DFT results

compound; method; remark; result
TiN(100)/CdZnTe2(001) [zincblende (100)] interface, fit 3; r²SCAN+rVV10; this method failed a lab check: work of separation; W_sep 0.576 J m-2
PdGa(100)/MgMoN2(0001) interface; r²SCAN+rVV10; this method failed a lab check: work of separation; W_sep 1.90 J m-2
P4/nmm HfSiS(001) on P63/mmc Ru(0001); r²SCAN+rVV10; -; "W_sep 2.19 J m-2; shortest film–substrate distance 2.28 Å; work function of HfSiS minus that of Ru -0.360 eV"
Fm-3m HfN(100) on P63/mmc Sc2O2S(0001); r²SCAN+rVV10; this method failed a lab check: work of separation; W_sep 2.08 J m-2
TiN(100)/Ba2Nb5O9(001) interface; r²SCAN+rVV10; -; "W_sep 2.57 J m-2; shortest film–substrate distance 2.10 Å; work function of TiN minus that of Ba2Nb5O9 -0.321 eV"
SrTl(100)/TiN(100) interface; r²SCAN+rVV10; -; "W_sep 0.992 J m-2; shortest film–substrate distance 2.45 Å; work function of SrTl minus that of TiN 1.12 eV"
SrCaSi(100)/ZnTe(110) interface; r²SCAN+rVV10; -; "W_sep 1.34 J m-2; shortest film–substrate distance 2.26 Å; interface dipole potential -2.41 eV"
tetragonal MoO2(101)/AlP(110) interface; r²SCAN+rVV10; this method failed a lab check: work of separation; W_sep 1.48 J m-2
ZrSiO4(100)/Ca3AsN(110) interface; r²SCAN+rVV10; -; "W_sep 0.954 J m-2; shortest film–substrate distance 2.36 Å; interface dipole potential 1.06 eV"
MnPd(110)/bcc W(110) interface; r²SCAN+rVV10; -; "W_sep 4.11 J m-2; shortest film–substrate distance 2.60 Å; work function of MnPd minus that of W -0.662 eV"
PbSe(100)/CaO(100) interface, fit 2; r²SCAN+rVV10; -; "W_sep 0.507 J m-2; shortest film–substrate distance 2.49 Å; interface dipole potential 1.20 eV"
Te(10-10)/Ba2PdF6(100) interface; r²SCAN+rVV10; -; "W_sep 0.245 J m-2; shortest film–substrate distance 2.75 Å; interface dipole potential -0.0416 eV"
TiN(100)/Zn2V2O7(021) interface; r²SCAN+rVV10; this method failed a lab check: work of separation; W_sep 1.41 J m-2
Pt(100)/ScAs(100) interface; r²SCAN+rVV10; -; "W_sep 3.36 J m-2; shortest film–substrate distance 2.67 Å; work function of Pt minus that of ScAs 1.50 eV"
hexagonal CuI(10-10)/rhombohedral Al2O3(0001) interface; r²SCAN+rVV10; -; "W_sep 0.533 J m-2; shortest film–substrate distance 2.06 Å; interface dipole potential 0.101 eV"
I41/amd ScVO4(101) on Ibam SiS2(010); r²SCAN+rVV10; -; "W_sep 0.296 J m-2; shortest film–substrate distance 2.86 Å; interface dipole potential 0.274 eV"
InBi(001)/Ca3PN(100) interface; r²SCAN+rVV10; this method failed a lab check: work of separation; W_sep 0.762 J m-2
CuZn(110)/TaN-terminated Ta2N(11−21) interface; r²SCAN+rVV10; -; "W_sep 3.07 J m-2; W_ad (capped at 2γ_metal) 3.07 J m-2; θ_c 25.5 deg; metal–substrate distance 2.14 Å"
FeSi(100)/BPO4(100) interface; r²SCAN+rVV10; -; "W_sep 0.398 J m-2; shortest film–substrate distance 2.16 Å; interface dipole potential 0.904 eV"
Ag(111)/Ca(111) interface; r²SCAN+rVV10; -; "W_sep 1.85 J m-2; shortest film–substrate distance 2.83 Å; work function of Ag minus that of Ca 1.37 eV"
Ag(100)/SrSe(100) interface; r²SCAN+rVV10; this method failed a lab check: work of separation; W_sep 0.766 J m-2
Cu2ZnSnSe4(001)/In2S3(001) interface; r²SCAN+rVV10; -; "W_sep 0.866 J m-2; shortest film–substrate distance 2.27 Å; interface dipole potential 0.0665 eV"
F-43m AlP(110) on P63/mmc YSF(0001), fit 3; r²SCAN+rVV10; -; "W_sep 0.990 J m-2; shortest film–substrate distance 1.78 Å; interface dipole potential -0.454 eV"
Sr2B2O5(001)/YAlO3(001) interface; r²SCAN+rVV10; -; "W_sep 1.59 J m-2; shortest film–substrate distance 2.24 Å; interface dipole potential -1.82 eV"